DFT results

* Ba3SiO (P6_3/m): r2SCAN incompressibility 29 GPa